Task: estimate the DFT (r2SCAN) result for the (1 0 -1) facet of PbIn16Se7S16 (space group #1) (remark: perhaps lowered by a distortion).
Answer: surface energy γ 0.38 J m-2

Task: estimate the DFT (r2SCAN) result for the (100) surface of CaB2O4 (space group I-4).
Answer: surface energy γ 0.63 J m-2

Task: estimate the DFT (LDA) result for the (101) surface of Ni3Ru2Al6 (space group Immm) (no spin).
Answer: vacuum work function 4.50 eV

Task: estimate the DFT (r2SCAN) result for ScHf2N3 (space group #194).
Answer: net magnetization 0.00 Bohr magnetons per atom

Q: What does DFT (r2SCAN) give for Hf12InPbGe4C6 (space group #174)?
A: The volumetric mass density is 11.87 g/cm^3, the decomposition energy (negative if stable) is 52 meV per atom, the cohesive energy is 6.79 eV per atom and the DOS at E_F is 0.29 per eV per atom.

Task: estimate the r2SCAN+D4 result for Te6S3O20 (space group #6).
Answer: volumetric mass density 4.59 g/cm^3 and decomposition energy (negative if stable) 32 meV per atom

Q: What does DFT (r2SCAN) give for CoSbS3 (space group #62)?
A: The bulk modulus B_0 is 49 GPa.

Q: What does hybrid DFT (HSE06) give for AlCrO3 (space group R-3)?
A: The ΔH_f is -2.74 eV per atom.

Q: What does hybrid DFT (HSE06) give for Pr3ErO6 (space group R-3) (remark: 4f levels left out)?
A: The calculated direct band gap is 5.50 eV and the calculated band gap including spin-orbit coupling is 5.43 eV.

Task: estimate the hybrid DFT (HSE06) result for CaSnSe2 (space group #141).
Answer: calculated E_g 0.92 eV

Q: What does r2SCAN+rVV10 give for Y2ThO4ClF (space group P-3m1)?
A: The elastic shear modulus is 43 GPa and the elastic modulus is 110 GPa.

Task: estimate the r2SCAN+rVV10 result for the (0001) facet of NaLa3Te4 (space group #194).
Answer: vacuum work function 2.19 eV